Task: estimate the HSE06 ΔSCF on r2SCAN geometries result for a nearest-neighbor Liᵢ–Si_As pair in zinc blende gallium monoarsenide (charge 0, atom: Li with 1 Si at 2.46 Å, 3 As at 2.52 Å and 6 Ga at 2.80 to 2.91 Å, part of the defect) (remark: such values missed their lab check, which had only other elements; one k-point can split like atoms by about 0.3 eV).
Answer: Li 1s core-level shift with respect to Li_Ga in the -2 charge state 2.70 eV